{"compound": "OH⁻-mediated Si–N bond breaking in the Si(NH2)2F-NH2 cluster model of silicon nitride in water", "system": "plus 3 explicit H2O, etchant conc. 1 M, proceeding associatively", "method": "DLPNO-CCSD(T)/CBS//B3LYP-D4 plus ωB97M-V/SMD solvation", "remark": "this method missed its lab check", "free energy of the adduct INT4 relative to the isolated reactants at 25 °C [kJ mol⁻¹]": -4.6, "Gibbs free energy change from the separated reactants to the product complex at 25 °C [kJ mol⁻¹]": -42.6}
{"compound": "gas-phase reaction SeI2 → SeI + I", "method": "PBE0-D3(BJ)", "Se-L bond length in the reactant (L = leaving ligand, bound through I) [Å]": 2.501, "total Wiberg-Mayer bond order to the leaving ligand": 1.00, "relaxed force constant of the breaking bond [N/m]": 180, "Σq_Bader over the atoms of the leaving ligand, reactant state [e]": -0.01, "vertical electronic dissociation energy (unrelaxed fragments) [kJ mol⁻¹]": 199}
{"compound": "InP(100)-(2×2), ending in P dimers with one H each", "system": "etch step *In + *PH2 + HF(g) → *In-F + PH3(g) (HF turning PH2 into PH3; once the site has reacted with 1 HF), surface area of 1.39 nm² per cell", "method": "HSE06-D3(BJ)//r²SCAN+rVV10", "remark": "not checked against measurements; a spin crossing wasn't calculated", "intrinsic activation energy (relative to the adsorbed reactant) [eV]": 0.58, "transition state energy with respect to the separated reactants [eV]": 0.08}
{"compound": "InGaZnO4", "space_group": "P2/m", "system": "Rh on the Ga site, cation-ordered cell, M = 1 μB at charge +1, M = 2 μB at charge 0", "method": "HSE06 + one-dimensional multiphonon theory", "remark": "such values missed their lab check badly, and real capture can be far faster", "direct non-radiative multiphonon capture cross-section for electrons at 300 K, defect initially in charge state +1 [cm²]": 1.1e-14, "direct non-radiative multiphonon capture cross-section for electrons at 150 K, defect initially in charge state +1 [cm²]": 2e-14, "direct non-radiative multiphonon capture cross-section for electrons at 450 K, defect initially in charge state +1 [cm²]": 8e-15, "direct multiphonon electron capture coefficient at 300 K for the defect in charge state +1 [cm³/s]": 2.7e-07, "thermal activation energy of σn near 300 K, electron capture at q = +1 [eV]": -0.02}
{"compound": "alpha-Al2O3", "space_group": "R-3c", "system": "native O interstitial, charge -2, C2 symmetry, local vibrational mode: the 2nd highest of 2, mostly of atoms other than the defect's O", "method": "RPBE at r²SCAN's lattice", "remark": "its lab check passed, but had no case like this", "ω_harm (80-site cell, 1 k-point) [cm⁻¹]": 936}
{"compound": "a 5-atom Ni cluster on monolayer WSe2", "system": "lowest form found, unreacted with the surface", "method": "r²SCAN+rVV10", "remark": "this method missed its lab check; rests on an intact structure that is metastable against reacting with the surface", "cluster binding energy per atom vs. separated adatoms on the surface (positive = bound) [eV]": 0.24, "detachment energy of one atom to an isolated adatom [eV]": 0.58, "formation energy per atom relative to the bulk metal [eV]": 2.01, "binding energy per atom relative to free atoms (positive = bound) [eV]": 2.83, "fragmentation energy, N → 3 + 2 atoms, both fragments adsorbed [eV]": 0.71}
{"compound": "pristine Mo(110)", "system": "inhibitor layer of (dimethylamino)dimethyl(octyl)silane (bound by SiMe2(nOct)(NMe2) → SiC12H28N* + ½ H2), A = 1.54 nm² per cell", "method": "r²SCAN+rVV10", "remark": "this method missed its lab check on layers' densities and losses", "coverage-dependent reaction energy per added molecule (0 to 0.7 molecules per nm²) [eV]": -2.34, "coverage-dependent reaction energy per added molecule (0.7 to 1.3 molecules per nm²) [eV]": -1.85, "coverage-dependent reaction energy per added molecule (1.3 to 2 molecules per nm²) [eV]": -0.83, "coverage-dependent reaction energy per added molecule (2 to 2.6 molecules per nm²) [eV]": -0.91, "coverage-dependent reaction energy per added molecule (2.6 to 3.3 molecules per nm²) [eV]": 3.67}
{"compound": "amorphous oxide with a metal composition of In:Ga:Zn = 1:1:2", "system": "Zn atom (bonded to 4 O; 3.86 Å from the defect) at an O vacancy holding two H (charge 0; as two H on metals; the missing O was bonded to 2 In and 2 Zn; nearest metals Zn at 2.1 Å, Zn at 2.2 Å, In at 2.2 Å, In at 2.5 Å and Zn at 3.5 Å)", "method": "HSE06 on r²SCAN geometries", "remark": "such values missed their lab check; a learned potential made the glass", "⁶⁷Zn quadrupole coupling constant (C_Q) [MHz]": 11.4}
{"compound": "aqueous species TaO(C2H4NO2)(OH)3⁻", "system": "distorted octahedral, singlet, ligand bound by 1 amine N and 1 carboxyl O; ligand, in any protonation state: glycinate", "method": "B3LYP-D4/C-PCM with no outer waters", "d(O–H) of the most positively charged hydrogen [Å]": 0.968, "ZPVE [kJ mol⁻¹]": 290.1, "tantalum coordination number (CN)": 6}
{"compound": "InAs", "space_group": "F-43m", "system": "Zr substituting for In at an intrinsic stacking fault (ISF) on (111), in the q = +1 charge state", "method": "r²SCAN (VASP)", "Bader charge of Zr at the site nearest the fault plane [e]": 1.8, "closest zirconium–arsenic contact at the position nearest the plane of the fault [Å]": 2.616, "Zr off-site displacement (site nearest the fault plane) [Å]": 0.02, "net atomic charge of Zr from Bader analysis, far from the fault [e]": 1.8, "shortest Zr–As bond length far from the fault [Å]": 2.620, "off-center displacement of Zr far from the fault [Å]": 0.00}
{"compound": "short-circuited W(110)/Hf0.5Zr0.5O2(001)/W(110) capacitor with a polar Pca2_1 film", "system": "single-domain ordered alloy film of 8 cation planes, atomically sharp contacts to bcc tungsten strained to match it, P with respect to cubic fluorite, 1/2 additional hydrogen per outermost cation at the upper contact, polarized toward the lower contact", "method": "PBEsol on r²SCAN+rVV10 geometries", "remark": "not checked against measurements", "top-interface CBO shift from the stoichiometric-interface value [eV]": 0.19}
{"compound": "β-Si3N4(0001) terminated with 6.0 OH nm⁻² and 6.0 NH nm⁻²", "system": "ordered monolayer of the aminosilane C8H21NSi (O-H* + R-SiMe2(NMe2) → O-SiMe2R* + HNMe2, R = butyl), coverage 2 molecules nm⁻², 1 per surface cell", "method": "r²SCAN+rVV10 on rev-vdW-DF2 geometries", "remark": "this kind of calculation missed its lab check; such changes were mostly too negative", "surface-dipole contribution to the work function change on coating (vacuum-level step, no band bending) [eV]": -1.11}
{"compound": "Pt2Si3", "space_group": "P63/mmc", "system": "cell and coordinates from the r²SCAN meta-GGA", "method": "HSE", "resistivity–mean free path product for transport along a, constant-λ approximation [×10⁻¹⁶ Ω m²]": 11.6, "resistivity–mean free path product for transport along c, constant-λ approximation [×10⁻¹⁶ Ω m²]": 18.5, "ρ·λ (constant-MFP model, with ρ taken as 3/Tr σ) [×10⁻¹⁶ Ω m²]": 13.2}
{"compound": "gas-phase EI fragmentation pathway MgF(OH) + e⁻ → [MgF]⁺ + OH + 2e⁻", "method": "CCSD(T)//ωB97X-D3(BJ)", "remark": "not checked against measurements", "0 K thermochemical limit for the reaction [eV]": 12.50}
{"compound": "a-SiO2 (4.1 OH/nm²)", "system": "band of the Hf-N stretch of N bonded to two C and Hf (mixed with the rock of CH3 bonded to N; the higher in wavenumber of 2 such; one mode per cell) at the reacting site before the step O-H* + O-Hf(C5H5)(NMe2)2* → (O)2Hf(C5H5)(NMe2)* + HNMe2 (earlier: HfCp(NMe2)3 binds at O-H and loses NMe2 as HNMe2), in-plane cell area of 1.5 nm²", "method": "GGA-PBEsol", "remark": "not checked against measurements; one small patch, and a learned potential made the glass; rough, from few k-points", "total in-plane IR intensity per cell (both components added) [km/mol]": 21}
{"compound": "bare W(110)", "system": "bis(cyclopentadienyl)dimethylhafnium adsorbed on a full inhibitor layer of 3-hexyne (bound by hexyne → C6H9* + ½ H2; 3.4 per nm²), less one molecule per cell,, 1.48 nm² cell", "method": "rev-vdW-DF2//r²SCAN+rVV10", "remark": "not checked against measurements", "adsorption energy of the intact molecule, negative when bound [eV]": -0.67}
{"compound": "wurtzite CdS", "space_group": "P63mc", "system": "N interstitial", "method": "G₀W₀@r²SCAN + r²SCAN+rVV10 relaxation energies", "remark": "a lower state may be missing; not converged with the cell's size; not checked against measurements", "(−/0) acceptor level above the valence band [eV]": 2.33}
{"compound": "polar orthorhombic (Pca21) Hf0.5Zr0.5O2 with Ti on 6.25% of the cation sites", "system": "coherent with the (001) plane of the polar phase at +2% biaxial strain, in its own most stable orientation, one SQS supercell (Hf15Zr15Ti2O64)", "method": "r²SCAN", "remark": "not checked against measurements", "short lattice constant of the pseudocubic cell [Å]": 4.988, "bpc (apc ≤ bpc ≤ cpc) [Å]": 5.131, "longest edge of the pseudocubic cell [Å]": 5.370}
{"compound": "Pca2₁ Hf0.5Zr0.5O2", "system": "(001) film with εxx = εyy = -3% in the film plane, one Hf16Zr16O64 SQS supercell, homogeneous reversal, former spacer layers carrying the polarization afterwards and former polar layers acting as spacers", "method": "GGA-PBEsol", "remark": "the same calculation in r2SCAN+rVV10 missed its lab check; real films switch at far lower fields", "forward-switching intrinsic Ec, from the steepest gradient of the energy–polarization path [MV/cm]": 16.4, "backward-switching intrinsic Ec, from the steepest gradient of the energy–polarization path [MV/cm]": 16.2}
{"compound": "gas-phase dissociative ionization e⁻ + GaMe2(OPh) → GaMe2⁺ + OPh + 2 e⁻", "method": "r²SCAN-D4//ωB97X-D3(BJ)", "remark": "not checked against measurements", "0 K thermochemical limit for the reaction [eV]": 9.31}
{"compound": "aqueous cleavage of the Si-H bond of SiH(SiH3)2-H (a cluster model of silicon) by two HF", "system": "associative mechanism, 3 additional explicit waters, preformed etchant complex at 1 mol/L", "method": "r²SCAN-D4/SMD//B3LYP-D4", "remark": "this method missed its lab check", "ΔG‡ at 25 °C (maximum rise in G from the reactants or any prior minimum) [kJ mol⁻¹]": 83.3, "log10 k (Eyring, per bond, k in s⁻¹, 25 °C, 1 M preassociated etchant)": -1.8}
{"compound": "free-standing (011) slab of nonpolar orthorhombic (Pbcn) HfO2 with 5 cation layers", "system": "indices in the a, b, c = 4.9, 5.7, 5.2 Å setting, adsorbate-free", "method": "HSE06 on r²SCAN+rVV10 geometries", "remark": "not checked against measurements; it may have no barrier to the lower form; only metastable; the k-mesh can miss a band edge", "average bulk-based EA of the two surfaces [eV]": 1.08}
{"compound": "pristine Cu(111)", "system": "reaction Hf(NMe2)4 → Hf(NMe2)3* + NMe2* (Hf(NMe2)4 = tetrakis(dimethylamido)hafnium) at a full inhibitor layer of CF3COOH (bound by CF3COOH → C2O2F3* + ½ H2; 6.1 per nm²), A = 1.48 nm² per cell", "method": "r²SCAN+rVV10", "remark": "not checked against measurements; a lower path may exist; from a constrained structure, not a true saddle; the adsorbed precursor is ionized, so this holds only at about one per cell; the inhibitors move aside, over an unknown barrier", "Ea from the adsorbed state [eV]": 4.71}
{"compound": "gas-phase reaction SbH2(NEtMe) → SbH2(NHMe) + C2H4", "method": "r²SCAN-D4//PBE0-D3(BJ)", "remark": "not checked against measurements", "reaction enthalpy at 298 K [kJ mol⁻¹]": 81.1}